{"formula": "chlorinated m-HfO2(-111) with 9.2 Cl/nm²", "case": "ligand transfer Cl* + SiI(CH3)3 → I* + SiCl(CH3)3, which hands I to a top Hf atom (originally bonded to 4 O and 3 Cl), in-plane supercell area: 1.31 nm2", "xc": "HSE06-D3(BJ)//r2SCAN+rVV10", "remark": "not checked against measurements; a far lower form of the product probably exists; includes the strain of a crowded layer", "reaction energy at infinite separation of both reactants and products [eV]": 0.00, "reaction energy to the adsorbed products, referenced to the separated reactants, excluding desorption [eV]": 1.40}
{"formula": "Y- and H-doped o-Hf0.5Zr0.5O2 (Pca2₁), Y on 3.12% of cation sites and H on 1.56% of anion sites", "case": "stress-free, one Zr16Hf15YO63H SQS, homogeneous ferroelectric reversal along the tetragonal-mediated path", "xc": "r2SCAN+rVV10", "mean anion shift relative to the cation sublattice [Å]": 0.565, "mean effective charge of an anion over its switching displacement [e]": -1.93}
{"formula": "gas-phase dissociative electron attachment e⁻ + VHEt3 → VHEt2 + C2H5⁻", "xc": "CCSD(T)//ωB97X-D3(BJ)", "remark": "not checked against measurements; some of this molecule's thresholds have a large triples correction", "thermochemical onset at 0 K [eV]": 2.19}
{"formula": "non-crystalline InGaZnO4", "case": "Zn atom (neighbours O at 1.90, 1.94 and 2.14 Å; H at 1.62 Å; nearest metal Ga at 3.05 Å; 1.62 Å from the defect) at interstitial H (charge -1; as H on metal; nearest metals Zn at 1.6 Å, In at 1.9 Å, Zn at 2.5 Å, Ga at 3.5 Å and Ga at 3.5 Å)", "xc": "r2SCAN ΔSCF", "remark": "not checked against measurements; a learned potential made the glass; usually not the lowest form at this charge; without the cell's charged background, about 0.2 eV higher per unit of positive charge", "Zn 2p core-level binding energy shift relative to the Zn average in the defect-free film [eV]": -0.03}
{"formula": "alpha-alumina", "case": "carbon-for-oxygen substitution, neutral defect with 2 unpaired electrons, concentration 1 × 10²⁰ cm⁻³, directionally averaged", "xc": "r2SCAN + T-matrix and Boltzmann transport", "remark": "this method missed its lab check; leaves out scattering by the defect's spin or reorientation", "κL at 200 K [W/(m K)]": 69.4, "κL at 400 K [W/(m K)]": 25.8, "κL at 600 K [W/(m K)]": 16.6}
{"formula": "non-crystalline In2O3", "case": "O atom (bonded to 4 In; 3.42 Å from the defect) at interstitial H (charge +1; as a hydroxyl; nearest metals In at 2.6 Å, In at 2.6 Å, In at 2.6 Å, In at 2.7 Å and In at 2.8 Å)", "xc": "HSE06 on r2SCAN geometries", "remark": "such values missed their lab check; a learned potential made the glass", "¹⁷O C_Q [MHz]": 1.36}
{"formula": "NaCl-type MgO–ZnO superlattice with (001) orientation", "case": "period: 1 + 1 cation planes, stress: zero, space group: P4/mmm", "xc": "GGA-PBEsol", "remark": "not checked against measurements", "min. optical phonon freq. at Γ (8 atoms/cell, no NAC) [1/cm]": 144, "ω_max(Γ) (optical modes, 8-atom cell, no LO-TO splitting) [1/cm]": 497}
{"formula": "hafnium nitride (HfN)", "sg": "Fm-3m", "case": "vacancy-mediated migration of bismuth, substitutional on the Hf site, paired with V_Hf", "xc": "optB86b-vdW on r2SCAN geometries", "remark": "not checked against measurements", "solute–vacancy binding enthalpy at 0 K (positive when the pair is bound) [eV]": 0.32}
{"formula": "hydroxylated ZrO2(-111) of the monoclinic phase, with 2.3 terminal and 2.3 bridging OH groups and 2.3 H2O per nm²", "case": "reaction O-H* + TiCl4 → O-TiCl3* + HCl (first ligand exchange), computational cell spanning 1.33 nm^2", "xc": "HSE06-D3(BJ)//r2SCAN+rVV10", "remark": "r2SCAN+rVV10 missed its lab check on barriers; a lower path may exist; other bonds change too", "forward barrier from the adsorbed state [eV]": 0.91, "E(TS) − E(separated reactants) [eV]": -1.54, "reverse activation barrier from an intermediate [eV]": 1.01, "overall barrier Eb (biggest climb from any state to a downstream state, up to and including desorption) [eV]": 0.94}
{"formula": "Al(111)/wz-AlN(0001)/Al(111) heterostructure under short-circuit conditions", "case": "8 cation planes thick, fcc Al strained to fit the film, abrupt single-domain model, polarized from bottom to top, with one N vacancy in the layer of cation plane 2 from the bottom, one per 58 Å², neutral cell, planes counted from the interface that the polarization points away from", "xc": "r2SCAN+rVV10", "remark": "not checked against measurements; an electrode reconstructed", "DOS at the Fermi level in cation layer 7 [per eV per cation]": 0.0041, "DOS at the Fermi level in cation layer 8 [per eV per cation]": 0.033}
{"formula": "HZO (HfZrO4)", "sg": "Pc", "case": "tungsten-for-hafnium substitution neighboring a nitrogen-for-oxygen substitution, polar orthorhombic phase, Hf and Zr in alternate (001) planes, charge +3, on the O site with 2 Hf at 2.04 to 2.13 Å and 1 Zr at 2.17 Å, atom: W with 1 N at 1.86 Å and 6 O at 1.90 to 2.22 Å, part of the defect", "xc": "r²SCAN", "ground-state q_Bader(W) [e]": 2.85}
{"formula": "cubic diamond (carbon)", "case": "hydrogen interstitial defect neighboring sulfur on a lattice site, spin magnetic moments of 0 and 1 μB in charge states +1 and 0, respectively", "xc": "DD-r2SCAN", "mass-weighted displacement ΔQ between charge states +1 and 0 [amu^½ Å]": 1.00, "largest single-atom relaxation between charge states +1 and 0 [Å]": 0.12}